Simulation summary

| Crystal | Space group | Theory | Result |
|---|---|---|---|
| In4CuBa | Cmcm, #63 | r2SCAN | electron occupation of the 5p subshell per barium atom 5.9; centre of gravity of the occupied Ba 5p states with respect to the Fermi energy -13.66 eV; electron occupation of the 3d subshell per copper atom 9.7; centre of gravity of the occupied Cu 3d states with respect to the Fermi energy -3.28 eV; electron occupation of the 5s subshell per indium atom 1.3; centre of gravity of the occupied In 5s states with respect to the Fermi energy -5.16 eV |
| UAcN3 | Pm-3m, #221 | r2SCAN | electron occupation of the 6d subshell per actinium atom 1.1; occupied Ac 6d band centre relative to the VBM -2.97 eV; electron occupation of the 5f subshell per actinium atom 0.3; occupied Ac 5f band centre relative to the VBM -2.47 eV; electron occupation of the 6d subshell per uranium atom 1.9; occupied U 6d band centre relative to the VBM -3.67 eV |
| PdAu2Sn4 | C2/m | r2SCAN | electron occupation of the 5p subshell per tin atom 2.5; centre of gravity of the occupied Sn 5p states with respect to the Fermi energy -3.17 eV |
| CuAsO3 | Pmma | r2SCAN+rVV10 | electron occupation of the 3d subshell per copper atom 9.3; centre of gravity of the occupied Cu 3d states with respect to the Fermi energy -2.62 eV; electron occupation of the 4s subshell per arsenic atom 0.9; centre of gravity of the occupied As 4s states with respect to the Fermi energy -8.83 eV; electron occupation of the 4p subshell per arsenic atom 1.4; centre of gravity of the occupied As 4p states with respect to the Fermi energy -6.35 eV |
| PtMoSi | Pnma, #62 | r2SCAN | electron occupation of the 4d subshell per molybdenum atom 5.4; centre of gravity of the occupied Mo 4d states with respect to the Fermi energy -2.57 eV; electron occupation of the 5d subshell per platinum atom 8.9; centre of gravity of the occupied Pt 5d states with respect to the Fermi energy -4.93 eV; electron occupation of the 3p subshell per silicon atom 2.8; centre of gravity of the occupied Si 3p states with respect to the Fermi energy -4.90 eV |
| GaAu2Ge | R3m, #160 | r2SCAN | electron occupation of the 4s subshell per germanium atom 1.7; centre of gravity of the occupied Ge 4s states with respect to the Fermi energy -8.21 eV; electron occupation of the 4p subshell per germanium atom 2.7; centre of gravity of the occupied Ge 4p states with respect to the Fermi energy -3.56 eV |
| ZrPa3Li3Se8 | R-3m, #166 | r2SCAN | electron occupation of the 6d subshell per protactinium atom 2.5; electron occupation of the 5f subshell per protactinium atom 1.8; centre of gravity of the occupied Pa 5f states with respect to the Fermi energy -0.94 eV; electron occupation of the 4d subshell per zirconium atom 2.8; electron occupation of the 4p subshell per selenium atom 4.6; centre of gravity of the occupied Se 4p states with respect to the Fermi energy -3.69 eV |
| Ti3CTe | Cmcm, #63 | r2SCAN | electron occupation of the 5p subshell per tellurium atom 4.4; centre of gravity of the occupied Te 5p states with respect to the Fermi energy -5.18 eV |
| RbNiC2N2Br | I4/mmm, #139 | r2SCAN | electron occupation of the 2p subshell per nitrogen atom 3.7; occupied N 2p band centre relative to the VBM -4.63 eV; electron occupation of the 4p subshell per bromine atom 5.7; occupied Br 4p band centre relative to the VBM -1.83 eV |
| InPt4Ho | F-43m, #216 | r2SCAN | electron occupation of the 5d subshell per holmium atom 2.1; centre of gravity of the occupied Ho 5d states with respect to the Fermi energy -3.52 eV; electron occupation of the 5d subshell per platinum atom 8.9; centre of gravity of the occupied Pt 5d states with respect to the Fermi energy -3.55 eV; electron occupation of the 5s subshell per indium atom 1.3; centre of gravity of the occupied In 5s states with respect to the Fermi energy -5.64 eV |
| Sn3InNi4Y2 | P-4m2, #115 | r2SCAN | electron occupation of the 4d subshell per yttrium atom 2.1; centre of gravity of the occupied Y 4d states with respect to the Fermi energy -2.28 eV; electron occupation of the 3d subshell per nickel atom 9.0; centre of gravity of the occupied Ni 3d states with respect to the Fermi energy -1.75 eV; electron occupation of the 5s subshell per indium atom 1.2; centre of gravity of the occupied In 5s states with respect to the Fermi energy -6.12 eV |
| Al3NiZr2 | R-3m, #166 | r2SCAN | electron occupation of the 4d subshell per zirconium atom 3.1; centre of gravity of the occupied Zr 4d states with respect to the Fermi energy -1.67 eV; electron occupation of the 3d subshell per nickel atom 8.8; centre of gravity of the occupied Ni 3d states with respect to the Fermi energy -2.02 eV; electron occupation of the 3p subshell per aluminum atom 2.4; centre of gravity of the occupied Al 3p states with respect to the Fermi energy -3.19 eV |
| AgCu4Pd15 | P4/mmm, #123 | r2SCAN | electron occupation of the 4d subshell per palladium atom 9.3; centre of gravity of the occupied Pd 4d states with respect to the Fermi energy -2.59 eV; electron occupation of the 3d subshell per copper atom 9.8; centre of gravity of the occupied Cu 3d states with respect to the Fermi energy -2.03 eV; electron occupation of the 4d subshell per silver atom 9.8; centre of gravity of the occupied Ag 4d states with respect to the Fermi energy -4.33 eV |
| C7H17CoF3N5O6S | P2_1, #4 | r2SCAN+rVV10 | electron occupation of the 2p subshell per fluorine atom 5.1; occupied F 2p band centre relative to the VBM -6.69 eV |
| Pt2Pb4Sb2O13 | Imm2, #44 | r2SCAN | electron occupation of the 5s subshell per antimony atom 0.7; occupied Sb 5s band centre relative to the VBM -10.00 eV; electron occupation of the 5p subshell per antimony atom 1.1; occupied Sb 5p band centre relative to the VBM -6.73 eV; electron occupation of the 2p subshell per oxygen atom 5.0; occupied O 2p band centre relative to the VBM -4.40 eV |
| Fe5O8 | C2/m, #12 | r2SCAN+U | electron occupation of the 3d subshell per iron atom 5.7; occupied Fe 3d band centre relative to the VBM -5.97 eV; electron occupation of the 2p subshell per oxygen atom 5.1; occupied O 2p band centre relative to the VBM -3.34 eV |
| MgFeVO4 | P41 | r2SCAN+U | electron occupation of the 3d subshell per iron atom 5.7; occupied Fe 3d band centre relative to the VBM -6.89 eV; electron occupation of the 3d subshell per vanadium atom 3.1; occupied V 3d band centre relative to the VBM -2.51 eV; electron occupation of the 2p subshell per oxygen atom 5.2; occupied O 2p band centre relative to the VBM -4.28 eV |
| Au2Y3La2 | C2/m, #12 | r2SCAN | electron occupation of the 5d subshell per gold atom 9.5; centre of gravity of the occupied Au 5d states with respect to the Fermi energy -5.15 eV |
| paradamite (Zn2AsO5H) | - | r2SCAN | electron occupation of the 4p subshell per arsenic atom 1.2; occupied As 4p band centre relative to the VBM -4.83 eV; electron occupation of the 2p subshell per oxygen atom 5.1; occupied O 2p band centre relative to the VBM -2.79 eV |
| TaSrBa2O6 | C2/m, #12 | r2SCAN | electron occupation of the 5p subshell per barium atom 5.9; centre of gravity of the occupied Ba 5p states with respect to the Fermi energy -10.60 eV; electron occupation of the 5d subshell per tantalum atom 2.4; centre of gravity of the occupied Ta 5d states with respect to the Fermi energy -2.95 eV; electron occupation of the 2p subshell per oxygen atom 5.1; centre of gravity of the occupied O 2p states with respect to the Fermi energy -1.53 eV |
| RuZn2La3Sr3O12 | Cm, #8 | r2SCAN | electron occupation of the 4d subshell per ruthenium atom 5.5; occupied Ru 4d band centre relative to the VBM -4.81 eV; electron occupation of the 2p subshell per oxygen atom 5.0; occupied O 2p band centre relative to the VBM -2.82 eV |
| RuZnLa2O6 | P2_1/m, #11 | r2SCAN | electron occupation of the 5d subshell per lanthanum atom 1.2; occupied La 5d band centre relative to the VBM -4.03 eV; electron occupation of the 4f subshell per lanthanum atom 0.2; occupied La 4f band centre relative to the VBM -2.99 eV; electron occupation of the 3d subshell per zinc atom 9.9; occupied Zn 3d band centre relative to the VBM -5.40 eV |
| GaLa8Sb5 | I-4, #82 | r2SCAN+rVV10 | electron occupation of the 4p subshell per gallium atom 2.2; centre of gravity of the occupied Ga 4p states with respect to the Fermi energy -0.95 eV; electron occupation of the 5s subshell per antimony atom 1.5; centre of gravity of the occupied Sb 5s states with respect to the Fermi energy -9.29 eV; electron occupation of the 5p subshell per antimony atom 3.6; centre of gravity of the occupied Sb 5p states with respect to the Fermi energy -2.57 eV |
| Sn3As | Pmm2 | r2SCAN+rVV10 | electron occupation of the 5s subshell per tin atom 1.5; centre of gravity of the occupied Sn 5s states with respect to the Fermi energy -6.94 eV; electron occupation of the 5p subshell per tin atom 2.4; centre of gravity of the occupied Sn 5p states with respect to the Fermi energy -3.31 eV; electron occupation of the 4s subshell per arsenic atom 1.7; centre of gravity of the occupied As 4s states with respect to the Fermi energy -10.45 eV |
| Hf3PtN | Cmcm | r2SCAN | electron occupation of the 5d subshell per hafnium atom 2.8; centre of gravity of the occupied Hf 5d states with respect to the Fermi energy -2.77 eV; electron occupation of the 5d subshell per platinum atom 8.8; centre of gravity of the occupied Pt 5d states with respect to the Fermi energy -4.30 eV; electron occupation of the 2p subshell per nitrogen atom 4.1; centre of gravity of the occupied N 2p states with respect to the Fermi energy -5.26 eV |
| Na2B2S5 | Pnma, #62 | r2SCAN | electron occupation of the 2p subshell per boron atom 2.3; electron occupation of the 3p subshell per sulfur atom 4.5; occupied S 3p band centre relative to the VBM -2.71 eV |
| In3AgLa2 | P3m1, #156 | r2SCAN | electron occupation of the 5d subshell per lanthanum atom 2.1; centre of gravity of the occupied La 5d states with respect to the Fermi energy -2.09 eV; electron occupation of the 4f subshell per lanthanum atom 0.1; centre of gravity of the occupied La 4f states with respect to the Fermi energy -1.45 eV; electron occupation of the 4d subshell per silver atom 9.7; centre of gravity of the occupied Ag 4d states with respect to the Fermi energy -4.92 eV |
| CuIr2Ti | P4/mmm, #123 | r2SCAN | electron occupation of the 3d subshell per titanium atom 2.8; centre of gravity of the occupied Ti 3d states with respect to the Fermi energy -2.91 eV; electron occupation of the 5d subshell per iridium atom 8.0; centre of gravity of the occupied Ir 5d states with respect to the Fermi energy -3.13 eV; electron occupation of the 3d subshell per copper atom 9.6; centre of gravity of the occupied Cu 3d states with respect to the Fermi energy -3.25 eV |
| Cu7Se2S2 | Cmmm, #65 | r2SCAN | electron occupation of the 3d subshell per copper atom 9.8; centre of gravity of the occupied Cu 3d states with respect to the Fermi energy -2.40 eV; electron occupation of the 4p subshell per selenium atom 4.9; centre of gravity of the occupied Se 4p states with respect to the Fermi energy -3.80 eV; electron occupation of the 3p subshell per sulfur atom 5.0; centre of gravity of the occupied S 3p states with respect to the Fermi energy -5.22 eV |
| Rh5Y2P2 | P4/mmm, #123 | r2SCAN | electron occupation of the 4d subshell per yttrium atom 2.0; centre of gravity of the occupied Y 4d states with respect to the Fermi energy -2.85 eV; electron occupation of the 4d subshell per rhodium atom 8.3; centre of gravity of the occupied Rh 4d states with respect to the Fermi energy -2.62 eV; electron occupation of the 3p subshell per phosphorus atom 3.4; centre of gravity of the occupied P 3p states with respect to the Fermi energy -5.18 eV |
| Pt6ZrMg | P4/mmm, #123 | r2SCAN | electron occupation of the 4d subshell per zirconium atom 3.0; centre of gravity of the occupied Zr 4d states with respect to the Fermi energy -3.60 eV; electron occupation of the 5d subshell per platinum atom 9.0; centre of gravity of the occupied Pt 5d states with respect to the Fermi energy -3.40 eV |
| Mg2AgZn3 | Fmmm | r2SCAN | electron occupation of the 4d subshell per silver atom 9.9; centre of gravity of the occupied Ag 4d states with respect to the Fermi energy -5.50 eV; electron occupation of the 3d subshell per zinc atom 10; centre of gravity of the occupied Zn 3d states with respect to the Fermi energy -7.73 eV |